Computed values

the (010) CuPbF4 surface in C2/m (11.5 Å thick film) was studied in SevenNet-l3i5 (machine-learned potential), where its surface energy equals 0.3 J/m². Within HSE03, the (100) Al2InAs2Sb surface in I-4m2 (10.6 Å thick film) (remark: doubtful: it includes the strain energy of another functional's geometry) is found to have a surface energy of 0.6 J/m². the (110) RuMoHf2 surface in P4/mmm (9.1 Å thick film) was studied in PET-OMat-S (machine-learned potential), where its surface energy equals 2.1 J/m². the (11-20) InSiO3 surface in P-31m (9.5 Å thick film) was studied in r²SCAN+D4, where its surface energy equals 1.1 J/m². the (10-10) Ni3HfGe2 surface in P6_3/mmc (3.5 Å thick film) was studied in DFT-r2SCAN, where its surface energy equals 1.7 J/m². Within HSEsol, the (0001) Co9NbTa2 surface in R-3m (12.3 Å thick film) (remark: doubtful: it includes the strain energy of another functional's geometry) is found to have a surface energy of 0.9 J/m². Within DFT-PBEsol, the (11-20) ordered Mg0.5Cd0.5Se surface in R-3m (5.9 Å thick film) is found to have a surface energy of 0.8 J/m². the (100) Sn2Rh2Sr surface in P4/nmm (4.5 Å thick film) was studied in r²SCAN+SOC (remark: doubtful: it includes the strain energy of another functional's geometry), where its surface energy equals 1.0 J/m². Within HISS, the (100) MgFr2F4 surface in I4/mmm (10.5 Å thick film) (remark: doubtful: it includes the strain energy of another functional's geometry) is found to have a surface energy of 0.3 J/m². the (11-20) AlGeO3 surface in P-31m (7.3 Å thick film) was studied in DFT (LDA), where its surface energy equals 1.7 J/m². The (101) surface of Ti3Ru2Au in P4/mmm (11.6 Å film) was studied in DFT-r2SCAN, where its surface energy equals 2.3 J/m². the (010) Ga3InN2As2 surface in Cm (7.2 Å thick film) was studied in DFT-r2SCAN, where its surface energy equals -0.1 J/m². the (010) AgRhSr4 surface in C2/c (14.4 Å thick film) was studied in DFT-HSE06 (remark: doubtful: it includes the strain energy of another functional's geometry), where its surface energy equals 0.4 J/m². The (110) surface of Heusler ScPd2In in Fm-3m (6.9 Å film) was studied in rVV10, where its surface energy equals 1.3 J/m². Within DFT-r2SCAN, the (001) ReSeTe surface in F-43m (15.3 Å thick film) is found to have a surface energy of 0.6 J/m². the (101) theta-CuAl2 surface in I4/mcm (3.8 Å thick film) was studied in EAM (force field), where its surface energy equals 1.3 J/m². Within DFT-PBEsol, the (010) ZnNi8Si2 surface in Immm (9.3 Å thick film) is found to have a surface energy of 2.4 J/m². The (101) surface of Mg5Pd in P4/mmm (12.4 Å film) was studied in DFT-r2SCAN, where its surface energy equals 0.9 J/m². the (100) AgLaOSe surface in P4/nmm (8.2 Å thick film) was studied in DFT-r2SCAN, where its surface energy equals 0.9 J/m². the (010) In2SrBa2As4 surface in C2/m (8.7 Å thick film) was studied in PET-OMAD-S (machine-learned potential), where its surface energy equals 0.6 J/m². The (010) surface of MoAs2 in C2/m (6.6 Å film) was studied in PET-OMat-S (machine-learned potential), where its surface energy equals 1.3 J/m². Within rev-vdW-DF2, the (010) AgPd5 surface in Cmmm (17.6 Å thick film) (remark: doubtful: it includes the strain energy of another functional's geometry) is found to have a surface energy of 1.9 J/m². Within DFT-r2SCAN, the (010) surface of Y4CuIn in P21/m (10.4 Å film) is found to have a surface energy of 1.2 J/m². the (010) Pb5S2SeTe2 surface in Imm2 (6.2 Å thick film) was studied in revTPSS (remark: doubtful: it includes the strain energy of another functional's geometry), where its surface energy equals 0.1 J/m². Within DFT-PBEsol, the (010) surface of Lu2Pt in Pnma (6.9 Å film) is found to have a surface energy of 1.4 J/m². Within r²SCAN+SOC, the (110) GaCuLaCa surface in F-43m (5.1 Å thick film) is found to have a surface energy of 0.8 J/m². Within MACE-MPA-0 (machine-learned potential), the (110) surface of Zr4WZn3 in P4/mmm (11.8 Å film) is found to have a surface energy of 1.7 J/m². Within PET-MAD-S 1.6 (machine-learned potential), the (110) surface of TiNbSi4 in F222 (4.1 Å film) is found to have a surface energy of 2.0 J/m². Within DFT-PBEsol, the (100) ZnPt5Mn2 surface in Pbam (13.6 Å thick film) is found to have a surface energy of 2.4 J/m². Within HISS, the (010) TaYN2O surface in Pmc2_1 (10.9 Å thick film) (remark: doubtful: it includes the strain energy of another functional's geometry) is found to have a surface energy of 1.2 J/m². The (100) surface of HfNiGe in Pnma (9.7 Å film) was studied in DFT-r2SCAN, where its surface energy equals 2.4 J/m². Within MACE-MPA-0 (machine-learned potential), the (010) TiAl2SrO6 surface in C2/c (11.0 Å thick film) is found to have a surface energy of 1.8 J/m².